Calculations on Pd migration by the interstitial mechanism in Si2N2O (space group Cmc21) (orthorhombic, charge +1, unpaired electrons: 1) with DFT-r2SCAN yield a migration barrier (along [0 0 1]) of 0.32 eV. Calculations on Cl migration by the interstitial mechanism in SiC (4H, charge -1) with RPA+ on HSE06's orbitals (remark: this method missed its lab check) yield a migration barrier (within the (0 0 1) plane) of 1.21 eV. Calculations on N migration by the interstitial mechanism in Ag (space group Fm-3m) (fcc) with DFT-r2SCAN yield a migration barrier (in all three dimensions) of 0.68 eV. With HSE06 on a learned potential's paths, we obtain for hydrogen diffusing interstitially in B2F10HPr (space group P2_1/m) (ion charge: 1, path: the easiest) a migration barrier of 0.19 eV. With DFT-r2SCAN, we obtain for iron diffusing interstitially in β-trisilicon tetranitride (q = +1, unpaired electrons: 3) a migration barrier (along [0 0 1]) of 0.54 eV. Calculations on tin diffusing interstitially in zinc blende boron nitride (q = +2) with DFT-r2SCAN yield a migration barrier (in all three dimensions) of 6.98 eV. Calculations on oxygen vacancy migration in ilmenite nickel titanium oxide (ion charge: -2, path: the easiest) with HSE06 on a learned potential's paths yield a migration barrier of 0.89 eV. Calculations on selenium diffusing interstitially in wurtzite zinc monoselenide (path: the easiest) with r2SCAN on a learned potential's paths yield a migration barrier of 0.34 eV. Calculations on antimony diffusing interstitially in zinc blende cadmium(II) telluride (q = +3) with DFT-r2SCAN yield a migration barrier (in all three dimensions) of 0.51 eV. With RPA+ on r2SCAN's orbitals, we obtain for diffusion of the Y_Zr-V_Zr complex in monoclinic zirconium oxide (q = -5) (remark: The guest and the vacancy have formal charges of one sign, so they may repel, and be kept together only by the definition; this method missed its lab check) a migration barrier (along [0 0 1]) of 2.43 eV. With RPA+ on r2SCAN's orbitals, we obtain for C migration by the interstitial mechanism in Si (diamond-cubic, charge 0) a migration barrier (in all three dimensions) of 0.67 eV. With DFT-HSE06, we obtain for helium diffusing interstitially in rhombohedral lithium metatantalate (q = 0) a migration barrier (in all three dimensions) of 1.09 eV. Calculations on Ti migration by the vacancy mechanism in BAs (space group F-43m) (zinc-blende, on B's site, paired with a vacancy of B, charge -2) with DFT-r2SCAN (remark: In r2SCAN, at the lowest form, the triplet lies only +0.22 eV from the closed shell before it relaxes, and it has a path only in the smaller cell) yield a migration barrier (in all three dimensions) of 3.69 eV. Calculations on diffusion of the Cl_O-V_O complex in bixbyite yttrium(III) oxide (q = +3) with DFT-r2SCAN yield a migration barrier (in all three dimensions) of 1.80 eV and a top of the highest hop in which the guest moves of 1.75 eV. Calculations on tellurium vacancy migration in tellurantimony (antimony tritelluride) (ion charge: -2, path: the easiest) with HSE06 on a learned potential's paths yield a migration barrier of 0.59 eV. Calculations on S migration by the interstitial mechanism in HfO2 (polar orthorhombic, charge +2) with CCSD(T) embedded in RPA+ (remark: this method missed its lab check) yield a migration barrier (along [0 0 1]) of 1.30 eV. With HSE06 on a learned potential's paths, we obtain for Ba migration by the interstitial mechanism in Ba3SrTa2O9 (space group P63/mmc) (charge: 2, path: the easiest) a migration barrier of 0.45 eV. With DFT-r2SCAN, we obtain for palladium diffusing interstitially in α-quartz germanium oxide (q = 0) a migration barrier (along [0 0 1]) of 0.44 eV and a upper bound on the migration barrier (in all three dimensions) of 0.93 eV. Calculations on gallium diffusing interstitially in wurtzite aluminium nitride (q = +3) with RPA+ on HSE06's orbitals (remark: this method missed its lab check) yield a migration barrier (within the (0 0 1) plane) of 1.55 eV. With r2SCAN+U on a learned potential's paths, we obtain for nickel vacancy migration in kotoite-type trinickel diborate (ion charge: 2, path: the easiest) a migration barrier of 1.73 eV. With DFT-r2SCAN, we obtain for diffusion of the Mn_Nb-V_Nb complex in bcc columbium a migration barrier (in all three dimensions) of 0.79 eV, a top of the highest hop in which the guest moves of 0.79 eV, an activation energy of diffusion of 3.39 eV, a vacancy formation energy of 2.82 eV and a solute-vacancy binding energy (positive if they attract) of 0.22 eV. Calculations on Cd migration by the vacancy mechanism in HgCd2O3 (space group R-3m) (charge: 2, path: the easiest) with r2SCAN on a learned potential's paths yield a migration barrier of 0.86 eV. With r2SCAN+U on a learned potential's paths, we obtain for nickel vacancy migration in schafarzikite-type NiO4Sb2 (ion charge: 2, path: the easiest) a migration barrier of 1.26 eV. Calculations on diffusion of the N_O-V_O complex in rhombohedral lanthanum aluminum oxide (q = +1) with DFT-r2SCAN yield a migration barrier (in all three dimensions) of 1.22 eV and a top of the highest hop in which the guest moves of 1.22 eV.